Calculated properties

When WGeSi(100) (space group I4mm, no. 107) (4.9-Å-thick slab) is calculated with WC, the work function Φ is 4.7 eV.
We ran DFT-PBE on NiAs-type TiS(10-10) (5.6-Å-thick slab) and found that its surface formation energy is 0.9 J m⁻².
When a 2D slab of Hf2ZrSe6 (space group C2/m, no. 12) (N = 2 layers) is calculated with rev-vdW-DF2, the CBM depth below vacuum is 5.3 eV.
We ran DFT-PBE on Li4SSe (space group R-3m, no. 166) and found that its unit cell dimension a is 4.141 Å and its lattice parameter c is 20.27 Å.
We ran DFT-PBE on Ge substituting for Si (site 2 of 2) in V6Ni16Si7 (space group Fm-3m) (1 in 7) and found that its density of states N(E) averaged over approximately EF ± 0.4 eV is 0.929 states/eV per atom, its electron spin polarization in an energy window around EF is 19.14 %, its net spin magnetic moment per cell is 7.945 μB and its highest spin moment of any atom is 0.964 μB.
When Nb3S4 (space group P63/m) is calculated with r2SCAN+SOC, the density of states N(E) averaged over approximately EF ± 0.4 eV is 0.423 states/eV per atom.
When a neutral O vacancy (site 2 of 2) in BaSrHf2O6 (space group Cmmm) (30-atom cell) is calculated with DFT-PBE, the theoretical widest band gap in the vicinity of the Fermi level is 2.619 eV and the theoretical energy gap between occupied and unoccupied states is 0.687 eV.
When a neutral Cr vacancy in FeCr2S4 (space group Fd-3m) (28-atom cell) is calculated with DFT-PBEsol, the density of states N(E) averaged over approximately EF ± 0.4 eV is 0.538 states/eV per atom, the electron spin polarization in an energy window around EF is 59.19 %, the net spin magnetic moment per cell is 2.971 μB and the highest spin moment of any atom is 2.793 μB.